Computed values

At the r2SCAN meta-GGA level, W3Ti2 [R-3m] ((0001) in-plane biaxial strain of +2%) (remark: without LO-TO splitting) shows a top optical phonon of 272 cm-1.
At the MACE-MPA-0 (machine-learned potential) level, Gd2BiO2 [I4/mmm] (+1% uniaxial strain along [001], other dimensions held) (remark: without LO-TO splitting) shows a top optical phonon of 496 cm-1.
According to GGA-PBEsol, ordered Cd0.8Hg0.2S [R3m] (remark: without LO-TO splitting) has a top optical phonon of 293 cm-1.
According to GGA-PBEsol, Pt3Ti [I4/mmm] (remark: without LO-TO splitting) has a top optical phonon of 194 cm-1.
According to rVV10, Sn2OF2 [C2/m] (remark: without LO-TO splitting) has a top optical phonon of 587 cm-1.
According to r2SCAN meta-GGA, KLuSe2 [P-3m1] (+2% biaxial strain in the (10-10) plane) (remark: without LO-TO splitting) has a top optical phonon of 181 cm-1.
At the rVV10 level, VHf2Se4Te2 [P3m1] (remark: without LO-TO splitting) shows a top optical phonon of 235 cm-1.
At the PET-OMat-S (machine-learned potential) level, ordered HfSn0.5Si0.5O4 [Cmm2] (remark: without LO-TO splitting) shows a top optical phonon of 787 cm-1.
At the MACE-MPA-0 (machine-learned potential) level, GaMnIr2 [P4/mmm] (remark: without LO-TO splitting) shows a top optical phonon of 260 cm-1.
At the SevenNet-0 (machine-learned potential) level, Cu3IrMg2 [R-3m] (remark: without LO-TO splitting) shows a top optical phonon of 295 cm-1.
Measurements on unstrained GeTe (rhombohedral, R3m) find a highest zone-centre phonon of 122 cm⁻¹ (A1 mode, Raman). According to DFT-LDA, alpha-germanium telluride (ε = +1% along [1-100], all other strain components zero) (remark: without LO-TO splitting) has a top optical phonon of 135 cm-1.
At the GGA-PBEsol level, double perovskite YBa2SbO6 (remark: without LO-TO splitting) shows a top optical phonon of 759 cm-1.